Crystal & Symmetry & Case & Method & Remark & Result & lab value \\
\hline
Hf4CN3 & Cmmm & +1% biaxial strain in the (001) plane & rev-vdW-DF2 & - & average DOS within approximately ±0.2 eV of the Fermi level 0.271 states/eV per atom & - \\
cubic molybdenum (Mo) & Im-3m, cubic & - & PBEsol & - & average DOS within approximately ±0.2 eV of the Fermi level 0.619 states/eV per atom; average vF 8.054 10⁵ m/s; Voigt–Reuss–Hill shear modulus 128.6 GPa; Young's modulus (Voigt–Reuss–Hill average) 334.4 GPa; elastic modulus C11 496.8 GPa; elastic modulus C12 170.4 GPa & shear modulus 125.6 GPa (bcc, polycrystal, 298 K), Young's modulus 320 GPa (fiber), C11 441.6 GPa (single crystal), C12 176 GPa (bcc) \\
cubic La3AlC & Pm-3m, cubic & with the lattice vectors of La3InC & LAK & - & average DOS within approximately ±0.2 eV of the Fermi level 0.517 states/eV per atom & - \\
tetragonal LiAg2Al & P4/mmm, tetragonal & under biaxial strain of +0.5% in the (001) plane & PBE & - & average DOS within approximately ±0.2 eV of the Fermi level 0.254 states/eV per atom; average vF 12.09 10⁵ m/s; strain-induced change in total energy 0.164 meV per atom; mean biaxial stress (tension positive) 0.597 GPa & - \\
L12 TiPt3 & Pm-3m, cubic & under biaxial strain of +0.5% in the (110) plane & WC & doubtful: the k-mesh, or the interpolation on it, may be too coarse & average DOS within approximately ±0.2 eV of the Fermi level 0.363 states/eV per atom & - \\
NiAg2 & Immm & - & PBE & doubtful & average DOS within approximately ±0.2 eV of the Fermi level 0.598 states/eV per atom & - \\
NbMoCo4 & F-43m & +3% uniaxial strain along [111] & rSCAN & - & average DOS within approximately ±0.2 eV of the Fermi level 1.643 states/eV per atom & - \\
rhombohedral Sn2Si3CGe4 & R3m, rhombohedral & - & r²SCAN & doubtful & average DOS within approximately ±0.2 eV of the Fermi level 0.141 states/eV per atom & - \\
tetragonal Mn6PtNi & P4/mmm, tetragonal & - & PBE & - & average DOS within approximately ±0.2 eV of the Fermi level 1.243 states/eV per atom; spin polarization near EF 8.54 %; max. atomic spin moment ms 1.419 μ_B & - \\
orthorhombic FeNiB & Fmmm, orthorhombic & under biaxial strain of -3% in the (010) plane & PBE & - & average DOS within approximately ±0.2 eV of the Fermi level 0.808 states/eV per atom; spin polarization near EF -10.91 %; max. atomic spin moment ms 1.693 μ_B; strain-induced change in total energy 24.11 meV per atom; mean biaxial stress (tension positive) -14.23 GPa & - \\
rhombohedral Zr2AsO & R-3m, rhombohedral & at p = 7.5 GPa & LDA & doubtful: the average over energy may be far from the value at the Fermi level itself, and can even change the other way & average DOS within approximately ±0.2 eV of the Fermi level 0.502 states/eV per atom & - \\
rhombohedral Mo4Te3 & R-3m, rhombohedral & - & PBE+D3(BJ) & - & average DOS within approximately ±0.2 eV of the Fermi level 0.799 states/eV per atom & - \\